| Compound | Symmetry | System | Functional | Remark | Result |
|---|---|---|---|---|---|
| HfPd<sub>8</sub>Al<sub>2</sub> | Immm, No. 71 | neutral Hf<sub>i</sub>, 33-atom cell | r²SCAN | - | electronic DOS in a window of about ±0.4 eV centered on the Fermi energy 0.287 states/eV per atom |
| Cr2FeAl | F-43m | - | mBEEF | doubtful | net magnetic moment μ 0.25 μB per atom |